[MN15-L] ordered Mg₀.₇₅Zn₀.₂₅Se₀.₅Te₀.₅ in Amm2: conduction-band effective mass = 0.22 m₀
[PBEsol+D3] Ga2GeSe in I-42d: conduction-band effective mass = 0.03 m₀
[PBEsol] LaNiSb in F-43m: conduction-band effective mass = 0.53 m₀
[mBEEF] RbBiSeTe in R3m: conduction-band effective mass = 0.19 m₀
[PBEsol] BaAsO₃ in Fm-3m: conduction-band effective mass = 0.24 m₀
[rVV10] AgInP2Se5S in P1: conduction-band effective mass = 0.18 m₀
[PBEsol] Ca₃Li₂Zn₂P₄ in P-3m1: conduction-band effective mass = 0.17 m₀
[r²SCAN] ordered Cs₀.₅K₀.₅CuCdS₂ in Cmm2: conduction-band effective mass = 0.41 m₀
[r2SCAN+D4] SbAs₃N₄O₄ in P1: conduction-band effective mass = 0.52 m₀
[r2SCAN+D3(BJ)] Mg2Ge2PSb3 in C2 (remark: doubtful): conduction-band effective mass = 0.29 m₀
[HSE06] K2ScH5 in P4/mmm (remark: doubtful): conduction-band effective mass = 0.96 m₀
[mBEEF] LiMgRhH₆ in F-43m: conduction-band effective mass = 0.52 m₀